[r²SCAN] BeCo2O4 [Fd-3m, No. 227] (remark: without LO-TO splitting): highest zone-center phonon frequency = 713 cm⁻¹
[r²SCAN+rVV10] Pb(BF4)2 [P-3m1, No. 164] (remark: without LO-TO splitting): highest zone-center phonon frequency = 1081 cm⁻¹
[r²SCAN+rVV10] Sr(OH)2·H2O [Pc, No. 7] (remark: without LO-TO splitting): highest zone-center phonon frequency = 3742 cm⁻¹
[HSE06] LaB3O6 [R3, No. 146] (remark: without LO-TO splitting): highest zone-center phonon frequency = 1081 cm⁻¹